Formula  Symmetry  Theory  Remark  Theoretical density [g/cm^3]
U3Si2C2  I4/mmm, tetragonal  DFT (r2SCAN)  -  11.1
SrIrPdIn2  P4/nmm  DFT (r2SCAN)  elastically unstable  8.92